According to r²SCAN with independent particles and HSE06's gap, at 1550 nm, silver mercury oxide (Ag2HgO2) (P4_32_12, No. 96) (gap: HSE06, wavelength: 1550, thickness: 500) has a refractive index at 1550 nm (for photon energies below the direct gap) of 2.59 and a birefringence at 1550 nm (if below the direct band gap) of 0.183.

At the r²SCAN with independent particles and HSE06's gap, at 1550 nm level, copper gallium aluminum telluride (Cu2GaAlTe4) (I-4, No. 82) (gap: HSE06, wavelength: 1550, thickness: 500) shows a refractive index at 1550 nm (for photon energies below the direct gap) of 3.02 and a birefringence at 1550 nm (if below the direct band gap) of 0.010.

According to r²SCAN with independent particles and HSE06's gap, at 1550 nm, Ba2Bi2O2Te3 (C2/m, No. 12) (gap: HSE06, wavelength: 1550, thickness: 500) has a refractive index at 1550 nm (for photon energies below the direct gap) of 3.37 and a birefringence at 1550 nm (if below the direct band gap) of 1.384.